compound & space group & functional & result \\
\hline
Tl2V2Cl5F & P4/mmm & r2SCAN+U & volumetric mass density 5.11 g/cm^3; decomposition energy ΔE$_d$ (compound minus competing phases) 35 meV atom⁻¹ \\
Sr$_3$NiH$_2$O$_3$ & Pmm2, #25 & r2SCAN & volumetric mass density 4.97 g/cm^3; decomposition energy ΔE$_d$ (compound minus competing phases) 139 meV atom⁻¹; crystal binding energy relative to isolated atoms 4.46 eV/atom \\
Ca3Fe2Ir2O12 & P1 & r2SCAN+rVV10 & total magnetic moment per atom 0.21 Bohr magnetons per atom \\
Na-Mg-Pt-Zn compound NaMgPt$_2$Zn$_4$ & P4/mmm, #123 & r2SCAN & bulk elastic modulus 113 GPa \\